| Formula | Case | Method | Remark | Result |
|---|---|---|---|---|
| amorphous SiOCN with 11 at.% H (Si₄₀O₄₀N₁₈C₁₀H₁₄ model) | one CH4 molecule, site: one cell's bottleneck, ring: 9 Si, 6 N, 3 O, center to nearest atom of undisturbed glass: 1.74 Å, shortest contact: H–H 1.84 Å | PBE0-D3(BJ) on r²SCAN+rVV10 geometries | not checked against measurements; the glass is a bond-switching model | E_TS − E_gas for permeation (TS: highest point of the easiest path through the glass, gas: free-gas reference state) 1.13 eV; activation energy for diffusion, from the most stable site to the top of the easiest path through the glass 1.53 eV |
| SiO₂ in non-crystalline form | one Ar atom | r²SCAN+rVV10 | a learned potential made the glass | activation energy for permeation, from the gas phase to the top of the easiest path through the glass (median of 5 cells) 1.15 eV; ZPE-corrected permeation barrier (highest point on the lowest-barrier path through the glass, relative to the free gas, median of 5 cells) 1.18 eV; median diffusion activation energy E_D (5 cells, maximum along the most favourable pathway through the glass, measured from the most stable site) 1.37 eV; diffusion barrier including zero-point energy, from the lowest-energy site to the top of the easiest path through the glass (median over 5 cells) 1.39 eV |